First-principles data

an S vacancy near the interface of h-BN on monolayer MoS2, 1.5 Å into the monolayer MoS2 from interface 2, at a site bonded to 3 Mo / HSE06+D3(BJ) (remark: one site in one model) / net spin moment (charge state -2) 2 μB / shortest distance across the vacancy, Mo-Mo (charge state -2) 3.16 Å / largest Hirshfeld spin of one atom, on Mo (charge state -2) 0.68 μB